* single Mo-for-Si substitution in the terminating Ni/Si plane of NiSi(010), axis convention b < a < c: rev-vdW-DF2 Δz of Mo from the topmost clean-surface atoms (positive outward) 0.14 Å, off-site displacement of Mo 0.42 Å, shortest d(Mo–Ni) 2.42 Å, shortest d(Mo–Si) 2.65 Å, partial charge on Mo from Bader analysis 0.52 e, maximum host-atom displacement Δr_max 0.29 Å